Simulation summary

With DFT-r2SCAN, we obtain for one impact of a neutral 25 eV Ar atom on pristine Ge(100) in the p(2×2) asymmetric-dimer structure (incident perpendicular to a 0 K slab, targeted 0.1 Å from the uppermost Ge atom, undeflected path passing 0.10 Å from a top Ge atom and 1.87 Å from one 1.6 Å below the top, at the instant of peak force on the projectile) (remark: not checked against measurements; one trajectory, not a mean) a potential energy change ΔE_pot from the resting slab and far-off projectile of 15.85 eV.
Calculations on the band of the rock of CH2 bonded to C and Ru (mixed with the rock of CH3 bonded to C; the lower in wavenumber of 2 such; one mode per cell) at the reacting site after the step Ru(dmbd)(CO)3 → Ru(dmbd)(CO)2* + CO* (dmbd = 2,3-dimethylbutadiene) on bare Mo(110) surface (computational cell 1.1 nm² in area) with r2SCAN+rVV10 (remark: not checked against measurements; the product may have lower forms) yield an infrared band strength per cell for out-of-plane polarisation of 1.3 km/mol.
Calculations on an O atom (neighbours Zn at 1.93 Å (which has 3 O), In at 2.11 Å (5 O), In at 2.14 Å (5 O); 3.42 Å from the defect) at an O vacancy (charge +2; the missing O was bonded to 2 Ga and 1 Zn; nearest metals Ga at 2.2 Å, Zn at 2.3 Å, Ga at 2.6 Å, Zn at 3.0 Å and Ga at 3.3 Å) in a-InGaZnO4 (low density, 5.24 g/cc) (1 eV smearing, energy calibration from the experimental ZnO peak position) with r2SCAN with half a core hole (remark: such values missed their lab check; a learned potential made the glass; the structure isn't a minimum in HSE06; includes a lasting rearrangement of the glass) yield an O K-edge onset energy (σ = 0.25 Mb) of 530.60 eV, an E_centroid (O K-edge XAS, 528–548 eV) of 538.48 eV, a position of the 1st of 4 absorption peaks at the O K edge of 532.3 eV, a position of the 2nd of 4 oxygen K-edge absorption peaks of 534.4 eV, a photon energy at the 3rd of 4 O K-edge absorption maxima of 537.3 eV and an energy of the 4th of 4 peaks in the oxygen K-edge X-ray absorption spectrum of 541.1 eV.
Calculations on the reaction Cu(hfac)(cod)(g) → Cu(s) + 41/4 C(s) + CO2(g) + 7/4 CH4(g) + 6 HF(g) (cod: 1,5-cyclooctadiene, hfac: hexafluoroacetylacetonate) with rev-vdW-DF2 (remark: this method missed its lab check, putting depositions too far uphill) yield a reaction energy from total electronic energies of -5.87 eV, a Gibbs free energy change at 200 °C for gaseous reactants and products each at 1 bar of -11.42 eV, a Gibbs free energy change at 300 °C for gaseous reactants and products each at 1 bar of -12.47 eV and a Gibbs free energy change at 400 °C for gaseous reactants and products each at 1 bar of -13.51 eV.
Calculations on an O atom (bonded to 3 Ga; 2.62 Å from the defect) at interstitial H (charge -1; as H on metal; nearest metals Ga at 1.6 Å, Ga at 2.3 Å, Ga at 2.8 Å, Ga at 2.9 Å and Zn at 3.0 Å) in amorphous gallium zinc oxide with an atomic Ga:Zn ratio of 5:1 with DFT-r2SCAN (remark: not checked against measurements; a learned potential made the glass; usually not the lowest form at this charge; without the cell's charged background, about 0.2 eV higher per unit of positive charge; with the core hole its sign may differ) yield an initial-state chemical shift of the O 1s binding energy from its mean in the defect-free film of 0.37 eV and a change in the atom's initial-state O 1s binding energy on introducing the defect of -0.46 eV.
Calculations on an O atom (in H3O2Si; bonded to O and Si) of the adsorbed product of the step O-SiH3* + H2O2 → O-SiH2(OOH)* + H2 (earlier: SiH3(NiPr2) binds at O-H and loses NiPr2 as HNiPr2) on (101) face of alpha-cristobalite SiO2 carrying 4.9 hydroxyls per square nanometre as single silanols (adsorbate coverage of 0.61 per nm²) with r2SCAN on r2SCAN+rVV10 geometries (remark: the product may have lower forms) yield an initial-state Bader charge of O (no core hole) of -0.81 e.
Calculations on Fe_{Si} in 3C-SiC (spin magnetic moments of 4 and 5 μB in charge states 0 and -1, respectively) with DFT-HSE06 (remark: such energies were too low in their lab check) yield an Eem for electron capture at q = 0 (vertical, if radiative) of 0.97 eV, a vertical defect-to-conduction-band transition energy, initial charge -1 of 1.53 eV, a classical (Franck-Condon) emission energy for radiative hole capture at charge -1 of 0.69 eV and an E_opt (vertical), hole photoionization to the valence band from charge 0 of 1.26 eV.
Calculations on a P atom (bonded to 3 H, and to Al of the surface) of intact adsorbed PH3 on AlN(0001) with a 3:4 ratio of adsorbed F to top-layer Al (adsorbate coverage of 1.00 per nm²) with r2SCAN ΔSCF on r2SCAN+rVV10 geometries (remark: its lab check passed, but had no case like this; the slab has an unscreened polarization field; the slab's own field lowers the top's lines by roughly 0.55 eV against the substrate's; a bond of the surface opens) yield a P 2p3/2 core ionization energy (relative to the vacuum level of the surface with no adsorbate, calibrated using one experimental peak) of 137.23 eV.